Computed values

Ga3Mg [P6_3/mmc], neutral H at an interstitial site, 24-atom simulation cell
functional: BLYP
remark: doubtful
mean density of states in a window of roughly ±0.4 eV centred on E_F: 0.393 states/eV per atom

Ni2MoFe2 [C2/m]
functional: LDA
magnetic moment per atom: 1.0 μB per atom

Bi4PO4Cl [C2/m], (010) slab, 3.9 Å slab
functional: WC
ionization potential: 4.6 eV

ZrHf2BC2 [P3m1], Ta substitutional on Zr, substituted fraction x = 1/4
functional: LDA
mean density of states in a window of roughly ±0.4 eV centred on E_F: 0.247 states/eV per atom